Simulation summary

Within DFT (PBE), Ti8Al4CN3 in P2/m (+3% biaxial strain in the (001) plane, other dimensions held) is found to have an energy difference ΔE with respect to the unstrained lattice of 24.67 meV per atom and an average of the two in-plane principal stresses (tension taken as positive) of 9.366 GPa.
Within PBE+D3(BJ), Mo3ReS4Se4 in P3m1, trigonal (at 1 GPa) is found to have a DOS within ~0.4 eV of EF of 0.252 states/eV per atom and a largest local spin magnetic moment μ_spin of 0.001 Bohr magnetons.
In2GaP2As in P3m1, trigonal (in the In2GaP2Sb lattice) was studied in DFT-LDA, where its K0 equals 50 GPa.
Cu4SiCO6 in C2, monoclinic (at 4 GPa) was studied in PET-OMat-S (machine-learned potential), where its volume per atom equals 13.5 A^3/atom.
Ta2NbCN2 in Pm, monoclinic was studied in PET-OMat-S (machine-learned potential), where its isotropic shear modulus μ (Hill approximation) equals 161.3 GPa and its Hill Young's modulus EH equals 407.0 GPa.
Within DFT (PBE), InGa3As4 in P1, triclinic (ordered Cm structure with 42% unlike-atom pairs) is found to have a calculated bandgap of 0.00 eV. As measured, In0.25Ga0.75As (alloy, F-43m) has a band gap of 1.18 eV (film, strained on GaAs, optical measurement).
Al2GaAs3 in I-4m2, tetragonal (biaxial ε∥ = +2%, (110) plane) was studied in DFT-LDA, where its minimum optical phonon frequency ω_min at the Γ point (imaginary modes negative) equals 79.24 cm⁻¹.
Pt4GeSi3 in Pm, monoclinic was studied in DFT (r2SCAN) (remark: doubtful: it includes the strain energy of another functional's geometry), where its heat of formation equals -0.63 eV per atom.